Calculated properties

Compound; Space group; System; Method; Remark; Result
I41md NbAs(103) on Ia-3 Gd2O3(110); -; -; r2SCAN+rVV10; -; "shortest distance across 1.96 Å; interface dipole 2.46 eV"
Fm-3m Ag(111) on P-3m1 Nd2O3(0001); -; -; r2SCAN+rVV10; this method failed a lab check: work of separation; work of separation 0.733 J/m²
cubic antiperovskite Ca3PN(110) on top of tetragonal CuGaS2(101); -; -; r2SCAN+rVV10; -; "work of separation 1.43 J/m²; shortest distance across 1.85 Å; interface dipole -2.16 eV"
rhombohedral Bi(01-12)/rock-salt NaI(110); -; -; r2SCAN+rVV10 with HSE06 band edges; this method failed a lab check: a barrier's change between two metals on one substrate; "electron barrier 2.21 eV; hole barrier 2.25 eV"
rhombohedral NaYS2(10-14) on top of fluorite CaF2(110), fit 2; -; -; r2SCAN+rVV10; -; "work of separation 0.937 J/m²; shortest distance across 2.31 Å; interface dipole 1.28 eV"
CsCl-type NdZn(111) on top of trigonal Co2AlSi2(0001); -; -; r2SCAN+rVV10; -; "work of separation 2.95 J/m²; shortest distance across 2.47 Å; contact potential -1.37 eV"
Ta2Hf3Ge3; P63/mcm, No. 193; pair: Hf Ta; PET-MAD, in a cluster expansion on structures that the potential relaxed and DFT didn't; or higher; temperature of full disorder by a learned potential's cluster expansion 4000 K
film of monoclinic SrBi2O4(100) on c-BN(110); -; -; r2SCAN+rVV10 with HSE06 band edges; -; "valence offset (film less substrate) -0.444 eV; conduction offset (film less substrate) -2.70 eV"